{"compound": "(101)-oriented Hf5CuZn4 surface", "space_group": "#123", "system": "9.5 Å film", "method": "r2SCAN meta-GGA", "theoretical band gap E_g [eV]": 0.00}